Simulation summary

crystal	space group	system	functional	remark	result	measured
Hf₃Se₆Te₄Zr₂	No. 156	neutral vacant zirconium site (site 2 of 2), periodic cell with 45 atoms	OFR2	-	density of states within about 0.4 eV of the Fermi level 0.192 states/eV per atom	-
ordered PtSe₀.₁₂₅S₀.₈₇₅	No. 1	-	WC	doubtful: it includes the strain energy of another functional's geometry	formation energy -0.37 eV per atom	-
CuInS₂	-	(010) film, around 8 Å in thickness, indices relative to the ordered structure's axes, outermost S exchanged for Se	GGA-PBEsol	-	ionization energy 5.19 eV	-
CoCuNi₆	No. 123	silver on the nickel site (next to 4 Co and 8 Ni), on 1 of 24 sublattice sites	N12	-	density of states within about 0.4 eV of the Fermi level 1.334 states/eV per atom; spin polarisation near the Fermi level -58.89 %; net spin moment of the cell 17.75 μB; largest spin moment on one atom 1.629 μB	-
GeLa₂SiZn₂	No. 20	-	GGA-PBEsol	-	density of states within about 0.4 eV of the Fermi level 0.552 states/eV per atom; shear modulus (Hill average) 57.21 GPa; Young's modulus (Hill average) 138.7 GPa; highest zone-centre vibration of the computed cell 341.2 cm⁻¹; energy of mixing from LaZnSi and LaZnGe in the I-4m2 structure 1.142 meV/atom; Poisson's ratio (Hill average) 0.212	-
Ge₂SeSn₂Te₃	No. 8	-	r²SCAN	-	formation energy -0.17 eV per atom	-
Al₂CTa₃	No. 213	germanium on the tantalum site, on 1 of 12 sublattice sites	r²SCAN	-	lattice constant a 7.054 Å; mean distance from the doped site to its 2 nearest neighbours 2.241 Å; change in volume per atom -0.221 %	-
Hg₂S₆TeZn₅	No. 160	neutral vacant mercury site (site 1 of 2), periodic cell with 42 atoms	r2SCAN0	-	theoretical widest gap near the Fermi level 1.444 eV; theoretical gap between filled and empty levels 0.000 eV; largest spin moment on one atom 0.119 μB	-
CaZrO3	R-3	-	LDA	-	electron effective mass 1.80 electron masses	-
Ag4Cu	Cmcm	(001) surface, 8.0 Å film	SOGGA	doubtful: it includes the strain energy of another functional's geometry	surface energy 1.25 J/m²	-
CrRh5	P-62m	(10-10) surface, 4.0 Å film	r2SCAN+rVV10	-	magnetic moment 0.28 μB per atom	-
Al₂O₇Si₂	No. 12	-	HSE	-	lattice constant a 5.939 Å; lattice constant b 8.000 Å; lattice constant c 4.627 Å; density 3.447 g/cm³; mean distance to the nearest neighbour 1.666 Å; β of the conventional cell 103.2 °	Al2O7Si2 (metakaolinite): density = 2.6 g/cm³ (298 K)
Ag₄Br₈CdHg	No. 38	-	PET-OMAD-S (machine-learned potential)	-	transverse speed of sound in a polycrystal 0.828 km/s; elastic Debye temperature 88.07 K	-
Ru₂W(0 0 1) surface	No. 141	11.7 Å thick	r²SCAN	-	work function 4.94 eV	-
Co₂Ir₃Rh₃Zr₈	No. 8	-	HSE	-	density of states within about 0.4 eV of the Fermi level 0.454 states/eV per atom	-
CoCrAs2	Pmn21	(100) surface, 3.5 Å film	GGA-PBEsol	-	magnetic moment 0.51 μB per atom	-
Al₂Co₂Cu	No. 166	platinum on the cobalt site, on 1 of 14 sublattice sites	SOGGA	doubtful: it includes the strain energy of another functional's geometry	substitution energy -1.09 eV	-
Cu3Au-type MnNi₃	-	cadmium on the manganese site, on 1 of 8 sublattice sites	r²SCAN	-	density of states within about 0.4 eV of the Fermi level 0.701 states/eV per atom; spin polarisation near the Fermi level -31.69 %; net spin moment of the cell 39.83 μB; largest spin moment on one atom 3.628 μB	-
As₃BiS₆	No. 11	sheet, 1-layer slab	N12	-	electron affinity 4.21 eV	-
Al₃Co₃Li₃Nb₂Ta	No. 44	-	WC	doubtful: it includes the strain energy of another functional's geometry	energy of mixing from LiTaCoAl and LiNbCoAl in the F-43m structure -0.311 meV/atom	-
RuRhCoAl3	P4mm	Ge substituting for Al (next to 4 Rh and 4 Ru), 1 in 12	r²SCAN	-	lattice constant a 2.945 Å; lattice constant c 8.747 Å; mean distance from the doped site to its 8 nearest neighbours 2.559 Å; change in volume per atom 0.160 %	-
NbPdTi₂(1 1 0) surface	No. 123	4.5 Å thick	r²SCAN	-	mean distance to the nearest neighbour 2.608 Å; distance between the film's outermost nuclei 2.244 Å; shortest distance between two atoms 2.606 Å	-
Y5PtS4	I4/mmm	-	r²SCAN	-	density of states within about 0.2 eV of the Fermi level 0.476 states/eV per atom	-
CCr₂Ga MAX phase	-	-	GGA-PBEsol	-	density of states within about 0.4 eV of the Fermi level 0.901 states/eV per atom	-